Computed values

[r²SCAN] Hf1 N2 Nb1 [P6̄m2]: density of states within about 0.4 eV of the Fermi level = 0.357 states/eV per atom
[revTPSS] Ni6GaSi [P4/mmm], Pt substituting for Ni (next to 4 Ga and 8 Ni), 1 in 24 (remark: doubtful): density of states within about 0.4 eV of the Fermi level = 0.652 states/eV per atom, spin polarisation near the Fermi level = -29.78 %
[PBEsol] ScNbB2 [Pmc21], neutral Sc-on-Nb antisite, 32-atom cell: density of states within about 0.4 eV of the Fermi level = 0.542 states/eV per atom
[revPBE] Rh2Al5 [P63/mmc], neutral Al vacancy (next to 4 Al and 3 Rh), 28-atom cell: density of states within about 0.4 eV of the Fermi level = 0.319 states/eV per atom
[PBEsol] ordered Hf₀.₅Zr₀.₅TaO₄ [Pm], neutral interstitial O (Oᵢ), 24-atom cell: density of states within about 0.4 eV of the Fermi level = 0.296 states/eV per atom
[PW91] ordered Hf₀.₅Zr₀.₅VS₄, 2D slab: density of states within about 0.4 eV of the Fermi level = 0.451 states/eV per atom, spin polarisation near the Fermi level = 88.19 %, largest spin moment on one atom = 1.213 μB, energy of mixing from HfVS4 and ZrVS4 as such sheets = 0.143 meV/atom
[PBEsol] C3 Mo1 Si3 W5 [P31m]: density of states within about 0.4 eV of the Fermi level = 0.402 states/eV per atom, energy of mixing from Mo2CSi and W2CSi in the P-6m2 structure = -1.985 meV/atom
[r²SCAN] GeSn4 [C2/m], As substituting for Sn (site 3 of 4), 1 in 24: density of states within about 0.4 eV of the Fermi level = 0.131 states/eV per atom
[PBE+D3(BJ)] Cd6 Sb1 Sn1 [P4/mmm], substitutional Pb impurity at the Cd site (Pb_Cd) (next to 8 Cd and 2 Sb), 16.7% Pb: density of states within about 0.4 eV of the Fermi level = 0.420 states/eV per atom
[LDA] ordered Sn₀.₂₅Si₁.₂₅Ge₀.₅C [P3m1], substitutional B impurity at the C site (B_C) (site 4 of 4), 1 in 12: density of states within about 0.4 eV of the Fermi level = 0.138 states/eV per atom
[PBE] In3GaBr3 [Pm-3m], Sn substituting for Ga, 1 in 4 (remark: doubtful): density of states within about 0.4 eV of the Fermi level = 0.285 states/eV per atom
[PW91] Mo3 Re1 S4 Se4 [Pm]: density of states within about 0.4 eV of the Fermi level = 0.241 states/eV per atom
[rev-vdW-DF2] orthorhombic silver(II) fluoride: density of states within about 0.4 eV of the Fermi level = 0.573 states/eV per atom
[r²SCAN] Al5 Ni3 [C2/m], substitutional Ga impurity at the Al site (Ga_Al) (next to 7 Al and 5 Ni), 1 in 20: density of states within about 0.4 eV of the Fermi level = 0.375 states/eV per atom
[PBE] ZrSnTe [P4/nmm]: density of states within about 0.4 eV of the Fermi level = 0.283 states/eV per atom
[r²SCAN] Pt2HgSe3 [P-3m1], Au substituting for Pt (6-fold site), 12.5% Au: density of states within about 0.4 eV of the Fermi level = 0.210 states/eV per atom
[SCAN] Na3N [P6/mmm]: density of states within about 0.4 eV of the Fermi level = 0.113 states/eV per atom
[PBE] Pt1 Te1 [R3̄m], neutral antisite Pt on the Te sublattice (Pt_Te), 28-atom cell: density of states within about 0.4 eV of the Fermi level = 0.488 states/eV per atom
[PBEsol] Hf5 N6 Zr1 [C2/m]: density of states within about 0.4 eV of the Fermi level = 0.296 states/eV per atom
[PBE] Cd13 K1 [Fm3̄c], substitutional Mg impurity at the Cd site (Mg_Cd) (12-fold site), 1 in 26 (remark: doubtful: the k-mesh, or the interpolation on it, may be too coarse): density of states within about 0.4 eV of the Fermi level = 0.231 states/eV per atom
[PBE] Ag9 Bi1 Ga1 In1 [P3]: density of states within about 0.4 eV of the Fermi level = 0.308 states/eV per atom
[PBEsol] C1 Ti1 W1 [P3m1], substitutional Hf impurity at the Ti site (Hf_Ti), 1 in 9: density of states within about 0.4 eV of the Fermi level = 0.446 states/eV per atom
[PBEsol] rutile-type iridium oxide, substitutional Si impurity at the Ir site (Si_Ir), 1 in 8: density of states within about 0.4 eV of the Fermi level = 0.419 states/eV per atom
[PBEsol] Ti₂InC MAX phase: density of states within about 0.4 eV of the Fermi level = 0.365 states/eV per atom